{"compound": "O-vacancy center plus extra H in the near-interface region of the SiO2/Si(001) structure", "system": "1.1 angstroms inside the SiO2 (amorphous) from interface 1", "method": "r2SCAN", "remark": "one site in one model; not checked against measurements", "H dissociation energy to an interstitial site 2.3 Å into a-SiO2, E_F at the Si VBM (positive if bound) [eV]": 1.06, "E_b,H (positive if bound) w.r.t. interstitial H 2.3 Å into amorphous SiO2 at mid-gap E_F of Si [eV]": 0.92}